Formula  Symmetry  System  Method  p-type power factor anisotropy at 900 K (AMSET, best-axis peak over worst-axis value at the same doping)  Peak p-type ZT at 900 K with an assumed lattice thermal conductivity  Hole deformation potential Ξh [eV]  Electronic contribution to the dielectric constant as entered in AMSET
Au3 La3 Sb4  I-43d  temperature: 900, carriers: holes, doping: 19  r²SCAN  1.0  1.96  1.1  22.5